* K2ScBO4 in I-4: DFT-PBEsol average electron effective mass 0.49 m_0
* Sn4S5Se3 in Pm: HSE06+D3(BJ) (remark: doubtful) average electron effective mass 0.33 m_0
* ordered MgS0.4Te0.6 in I-4m2: DFT-PBEsol average electron effective mass 0.20 m_0
* Al3GaPAsSb2 in Amm2: DFT (r2SCAN) average electron effective mass 0.13 m_0
* Sb2Sc2SeS3Te2 in Cm: HSE06+D3(BJ) average electron effective mass 0.67 m_0
* Ag3NbSe2Te2 in Cmm2: DFT-PBEsol (remark: doubtful) average electron effective mass 1.00 m_0
* Tl2SiCl6 in Fm-3m: DFT (r2SCAN) average electron effective mass 0.53 m_0
* KBSiS4 in I-4: DFT-PBEsol average electron effective mass 0.80 m_0
* Sr2MgSbAs in Cmc21: r²SCAN+rVV10 average electron effective mass 0.34 m_0
* BaAg2Cl8 in I422: hybrid DFT (HSE06) average electron effective mass 0.75 m_0
* Ca2ZnO3 in Immm: DFT (LDA) average electron effective mass 0.60 m_0
* CsRbGeBr4 in I4mm: DFT (LDA) average electron effective mass 0.19 m_0
* NaBrF4 in I-4: DFT (r2SCAN) average electron effective mass 2.14 m_0
* Ba2SrLa3N3O3 in Cm: SOGGA11 average electron effective mass 0.79 m_0
* Pb2SnZnSe4 in Pm: DFT (r2SCAN) average electron effective mass 0.48 m_0
* InGaAlP3 in Cmc21: DFT (r2SCAN) average electron effective mass 0.23 m_0
* TaNiGa in F-43m: DFT-PBEsol (remark: doubtful: the gap is so narrow that the bands may be inverted) average electron effective mass 0.25 m_0
* NaMgTlF4 in I4mm: mBEEF average electron effective mass 0.61 m_0
* K2BaSrSb2 in P-4m2: DFT-PBEsol average electron effective mass 0.21 m_0
* Ba3As2P in P-62m: r²SCAN+D3(BJ) average electron effective mass 0.28 m_0
* RbPbSbBr4Cl2 in C2: DFT (LDA) (remark: doubtful: it relaxed to a cell whose proportions differ from the given one's by over 8%) average electron effective mass 0.50 m_0
* Sr2SbCl in R-3m: AM05 (remark: doubtful) average electron effective mass 0.27 m_0
* Ag2CdGeS2Se2 in Fmm2: LAK average electron effective mass 0.14 m_0
* CdZnSnSe4 in I-4: r²SCAN+D3(BJ) average electron effective mass 0.15 m_0